{"formula": "Cu solute atom in the Σ9 (221)/[1-10] symmetric tilt GB of face-centred cubic Ir", "case": "on an Ir site at a distance of 3.7 Å from the grain boundary plane, 1 solute atom per 0.89 nm² of boundary", "xc": "r2SCAN", "remark": "this method missed its lab check", "dopant or impurity segregation energy, bulk Ir substitutional site as zero (negative if trapped) [eV]": -0.13}